Simulation summary

When a neutral Ga-on-In antisite (Ga_In) in tetragonal InGa3N4 (indium gallium nitride) (P-4m2) (32-atom supercell, elemental reference states) is calculated with MACE-MPA-0 (machine-learned potential), the energy of formation is -1.17 eV. We ran r²SCAN+D3(BJ)-ATM on TaAu5 (C2/m) (remark: doubtful: it includes the strain energy of another functional's geometry) and found that its formation enthalpy is 0.02 eV per atom. When Cd replacing Na (Cd_Na) in tetragonal RbNaS (rubidium sodium sulfide) (P4/nmm) (1/8 substitution) is calculated with DFT (PBEsol), the substitution energy E_sub is 1.86 eV. When a neutral Sc vacancy in Sc2IrAl (Fm-3m) (32-atom cell, from the pure elements) is calculated with DFT (PBEsol), the energy of formation is 0.87 eV. When MnCoAl (P4/nmm) is calculated with N12, the atomic volume is 11.2 Å3/atom. We ran DFT (PBEsol) on Mg substituting for Li (7-fold site) in Li3CeSb2 (P-3m1) (1 in 27) (remark: doubtful: the moment doesn't fit the electron count, so bands are partly filled on this k-mesh) and found that its total spin magnetic moment of the cell is 8.495 Bohr magnetons and its highest spin moment of any atom is 0.901 Bohr magnetons. When monoclinic Pb4Cd2Sn2AsTe7 (Cm) (middle impurity pair) is calculated with HSE06 hybrid DFT, the calculated E_gap (HOMO-LUMO) is 0.000 eV. When orthorhombic MgHf2O5 (magnesium hafnium oxide) (Cmcm) is calculated with r²SCAN+rVV10, the calculated bandgap is 5.39 eV. When CoNi5 (P4/mmm) is calculated with CHGNet 0.3.0 (machine-learned potential), the atomic volume is 10.8 Å3/atom. We ran DFT (PBEsol) on a (100)-oriented slab of Hf-Pt-Pd compound HfPtPd2 (thickness ≈ 10 Å, indexed as {110} in the underlying tetragonal cell, Cu substituted for the outermost Pd) and found that its DOS near EF (about ±0.2 eV) is 0.540 states/eV per atom. When the (100) surface of Ta2NiGe (P21/m) (9.6 Å film) is calculated with HSE06 hybrid DFT (remark: doubtful: it includes the strain energy of another functional's geometry), the specific surface energy is 2.62 J m-2. When Sc6Bi3SbTe2 (C2) is calculated with SOGGA (remark: doubtful: it includes the strain energy of another functional's geometry), the formation enthalpy is -0.91 eV per atom. We ran r2SCAN meta-GGA on the (100) surface of PdNiAu6 (I4/mmm) (6.0 Å film) and found that its net magnetization is 0.12 μB per atom. We ran optB86b-vdW on cubic Ta-Rh-Cu compound TaRhCu4 (F-43m) and found that its formation enthalpy is -0.12 eV per atom. When a neutral vacancy on the Hf sublattice (V_Hf) in cubic Mg2HfO4 (magnesium hafnium oxide) (Fd-3m) (28-atom supercell, elemental reference states) is calculated with HSE06 hybrid DFT (remark: doubtful: it includes the strain energy of another functional's geometry), the energy of formation is 14.83 eV. When hexagonal Zr-Rh-Au-Al compound Zr3Rh2AuAl3 (P-62m) is calculated with HSE06 hybrid DFT, the DOS near EF (about ±0.4 eV) is 0.265 states/eV per atom. We ran DFT (PBEsol) on tetragonal La-Ga-Al compound LaGa3Al(100) (I4mm) (film thickness 9.0 Å) and found that its calculated bandgap is 0.00 eV. We ran r2SCAN meta-GGA on a neutral native Ti interstitial (Ti_i) in trigonal dititanium carbide (Ti2C) (P-3m1) (27-atom supercell) and found that its largest host-atom relaxation distance is 0.189 Å. We ran MACE-MPA-0 (machine-learned potential) on the (11-20) surface of Co2Pd2Ni3 (R3m) (3.9 Å film) and found that its specific surface energy is 1.92 J m-2. When pyrite-type GeN2 is calculated with MACE-MPA-0+D3(BJ) (machine-learned potential), the formation enthalpy is 0.29 eV per atom. We ran DFT (PBEsol) on cubic V6WGe (vanadium tungsten germanide) (Pm-3) and found that its DOS near EF (about ±0.4 eV) is 0.926 states/eV per atom. When orthorhombic Ba4AsSe2(110) (Cmcm) (film thickness 8.7 Å) is calculated with r2SCAN meta-GGA, the specific surface energy is 0.46 J m-2. When tetragonal Mg-Ga compound Mg8Ga (I4/mmm) is calculated with MACE-MPA-0 (machine-learned potential), the bulk modulus K is 37 GPa. When the (10-10) facet of trigonal UBi2O6 (uranium bismuth oxide) (P-3m1) (film thickness 10.0 Å) is calculated with r2SCAN meta-GGA, the calculated bandgap is 1.76 eV. We ran DFT (PBEsol) on orthorhombic Zr2Ti4VN7 (zirconium titanium vanadium nitride) (Imm2) and found that its bulk modulus K is 288 GPa. We ran HSE06 hybrid DFT on Hg substituting for Cd in MgCd2ZnO4 (C2/m) (1 in 8) and found that its calculated largest energy gap near the Fermi level is 1.757 eV and its calculated E_gap (HOMO-LUMO) is 1.757 eV. We ran r²SCAN+D3(BJ) on a 2D form of rhombohedral MgAl2Se4 (magnesium aluminum selenide) (R-3m) (2-layer-thick film) and found that its CBM depth below vacuum is 3.29 eV. When orthorhombic Ta-Rh compound TaRh2(001) (Cmcm) (film thickness 3.9 Å) is calculated with DFT-LDA, the DOS near EF (about ±0.2 eV) is 0.972 states/eV per atom. We ran optPBE-vdW on a neutral vacancy on the Pt sublattice (V_Pt) (site 3 of 3) in tetragonal La-Sc-Pt-Al compound La2ScPt4Al3 (P-4m2) (30-atom supercell, elemental reference states) (remark: doubtful: it includes the strain energy of another functional's geometry) and found that its energy of formation is 3.41 eV. When Bi replacing Se (Bi_Se) in rhombohedral Ag3NO3Se (R3c) (1/4 substitution) is calculated with mTASK, the total spin magnetic moment of the cell is 1.001 Bohr magnetons and the highest spin moment of any atom is 0.152 Bohr magnetons. When As replacing C (As_C) in tetragonal TiSiC2 (P-4m2) (1/16 substitution) is calculated with optB88-vdW, the calculated largest energy gap near the Fermi level is 0.415 eV and the calculated E_gap (HOMO-LUMO) is 0.000 eV. When Na4Zn2FeCuF12 (Cm) is calculated with r2SCAN meta-GGA (remark: doubtful: it includes the strain energy of another functional's geometry), the formation energy referenced to the Amm2 phases of Na2ZnFeF6 and Na2ZnCuF6 is -20.24 meV per atom.